We ran DFT-r2SCAN on wurtzite GaN with Fe on 4.17% of the cation sites (stress-free, one quasi-random Ga46Fe2N48 cell, single domain) (remark: not checked against measurements) and found that its piezoelectric stress constant e33 is 0.72 C/m2, its piezoelectric stress constant e31 is -0.40 C/m2, its piezoelectric stress constant e15 is -0.27 C/m2 and its piezoelectric stress constant e31,f of a clamped thin film is -0.58 C/m2.